1. clean Cu(111), bis(ethylcyclopentadienyl)ruthenium adsorbed on a full inhibitor layer of 3-hexyne (bound by hexyne → C6H9* + ½ H2; 2.7 per nm²), less one molecule per cell,, surface cell area 1.48 nm²: transition-state theory on r²SCAN+rVV10 (remark: not checked against measurements; with estimated vibrations) Arrhenius activation energy of molecular desorption (250 °C) 0.93 eV, log10 of the prefactor of molecular desorption in s⁻¹ (250 °C) 18.2, log10 of the rate constant of molecular desorption in s⁻¹ (150 °C) 7.2, log10 of the rate constant of molecular desorption in s⁻¹ (250 °C) 9.3, log10 of the rate constant of molecular desorption in s⁻¹ (350 °C) 10.7
2. the reaction CHCHC* → CHC* + CH* on Rh(111) precovered with 4.0 I per nm², 1.01 nm² cell: rev-vdW-DF2 (remark: not checked against measurements) reaction energy (each species adsorbed separately) 0.31 eV
3. amorphous In-Ga mixed oxide with a molar In-to-Ga ratio of 1:1, Ga atom (bonded to 4 O at 1.79 to 1.83 Å), quenched structure 2, no defects: r²SCAN with semicore states (remark: such values missed their lab check; a learned potential made the glass) quadrupole coupling C_Q of ⁷¹Ga 12.9 MHz
4. freestanding Hf0.5Zr0.5O2 membrane with (110) faces and 4 cation layers, derived from the tetragonal P42/nmc polymorph, indexing cell: 3.6 × 3.6 × 5.2 Å, ordering: alternate Hf/Zr planes, surfaces: bare, symmetry: constrained: r²SCAN+rVV10 (remark: not checked against measurements; keeps its phase only while its symmetry is held) mean cation Bader charge in cation layer 1 (counted from the surface, mean of both faces) 2.60 e, mean cation Bader charge in cation layer 2 (counted from the surface, mean of both faces) 2.66 e
5. monoclinic gallium oxide, H–vacancy defect pair (H_i–V_Ga), charge -1, at a 4-fold site of Ga, Cs symmetry, local vibrational mode: the highest of 2, mainly a stretch of O-H: PBEsol at r²SCAN's lattice harmonic wavenumber 3390 cm-1
6. interstitial O2 in a-InGaZnO with In:Ga:Zn = 1:3:6, void-adjacent site where it sits as triplet O2 in charge state 0, one O not bonded to any metal, the other bonded to Zn at 2.43 Å: HISS (remark: a learned potential made the glass; not checked against measurements, and a related check on crystals missed; one site in one model) effective correlation energy U 0.16 eV
7. wurtzite AlN containing 33.3 at.% gadolinium relative to total cations, (0001) film, equibiaxial strain -2%, one SQS realization, cell contents Al32Gd16N48: r2SCAN (remark: the same calculation in r2SCAN+rVV10 missed its lab check) optical permittivity perpendicular to c 5.42, optical permittivity along c 5.47
8. polar orthorhombic (Pca21) HfO2 with Sn on 3.12% of the cation sites and uncompensated vacancies on 3.12% of the O sites, stress-free, one quasi-random Hf31SnO62 cell, uniform polarization reversal through the tetragonal structure: r²SCAN+rVV10 (remark: not checked against measurements) switching barrier 52.9 meV per formula unit, energy of the reversed state relative to the start, with the dopants left in place 0.1 meV per formula unit, spontaneous polarization (half the charge switched along c) 50.2 μC/cm²
9. MoF6 on hydroxylated m-HfO2(-111) (2.3 terminal OH, 2.3 bridging OH, 2.3 H2O per nm²), coverage 0.76 × 10¹⁴ cm⁻², molecular state: RPA+rSE@PBEsol//r²SCAN+rVV10 (remark: not checked against measurements; a bond of the surface opens) adsorption energy (negative if bound) -2.31 eV
10. 2×1-reconstructed Si(001) with all other surface sites terminated by Cl, reaction In(CH3)3(g) → In(CH3)2* + CH3* (dissociative adsorption) at the two atoms of one dimer (bare Si and bare Si), cell area 2.36 nm²: r²SCAN+rVV10 (remark: this method missed its lab check on barriers; no saddle was found) activation barrier (from the start of the path) 0.00 eV
11. 4-atom Al cluster on TiN(111) capped by 1 ML NH occupying the N sites of the following layer, prior to any reaction with the substrate: PBEsol (remark: the same calculation in r2SCAN+rVV10 missed its lab check; an idealized termination) energy of the heaped or upright form less the flat-lying form -0.40 eV
12. InGaZnO4 (amorphous), Zn atom (bonded to 4 O; 3.67 Å from the defect) at an O vacancy (charge +2; the missing O was bonded to 1 Ga and 2 Zn; nearest metals Zn at 2.3 Å, Zn at 3.0 Å, Ga at 3.4 Å, Zn at 3.5 Å and Ga at 3.6 Å): r2SCAN (remark: such values missed their lab check; a learned potential made the glass; includes a lasting rearrangement of the glass; the sign means little, as η is near 1) quadrupole coupling C_Q of ⁶⁷Zn 42.0 MHz, field-gradient asymmetry η 0.93
13. GaN(0001) surface with spectator H adatoms away from the reaction site, reaction Mg(C5H5)2(g) + NH2* → NH(MgC5H5)* + C5H6(g) (exchange with a surface group; the two bonds swap partners) at a surface Ga atom, H coverage of 3/4 monolayer, adjacent Ga-H group, surface supercell of 1.05 nm²: rev-vdW-DF2//r²SCAN+rVV10 (remark: not checked against measurements; the surface rearranged as it relaxed) adsorption energy before reaction (negative if bound) -1.19 eV, reaction energy (from the separated reactants to the separated products) 0.16 eV, reaction energy (from the separated reactants to the adsorbed products, before desorption) -0.28 eV, desorption energy of the gaseous product 0.44 eV
14. amorphous SiO2 surface bearing 4.1 OH groups per nm², reaction O-H* + HfCl4 → O-HfCl3* + HCl at a full inhibitor layer of (dimethylamino)trimethylsilane (bound by SiMe3(NMe2) + H* → SiC3H9* + C2H7N; 2.8 per nm²), 1.45 nm² surface unit cell, gas-phase pressure of 10 Pa: transition-state theory on HSE06-D3(BJ)//r²SCAN+rVV10 (remark: not checked against measurements; one patch of a glass that a learned potential made; the slab has a lower form; with estimated vibrations) Arrhenius activation energy of the reaction from the adsorbed state (250 °C) 1.32 eV, log10 of the rate constant of the reaction from the adsorbed state in s⁻¹ (250 °C) -1.1, log10 of the reverse rate constant in s⁻¹ (250 °C) 5.8, log10 of the reaction probability per collision (250 °C) -12.2
15. molybdenum (Mo) in #229, substitutional vanadium: r2SCAN relaxation volume (216-site supercell) -2.5 Å³, distance from the defect atom to the nearest Mo atom 2.71 Å, Bader charge of the V defect atom 0.75 e
16. gas-phase reaction [InH3]2 → 2 InH3: a collision-limit estimate on ωB97M-V//PBE0-D3(BJ) (remark: not checked against measurements) log10 of an upper bound on the high-pressure rate constant in s⁻¹ (200 °C) 6.4, log10 of an upper bound on the high-pressure rate constant in s⁻¹ (300 °C) 8.1, log10 of an upper bound on the high-pressure rate constant in s⁻¹ (400 °C) 9.3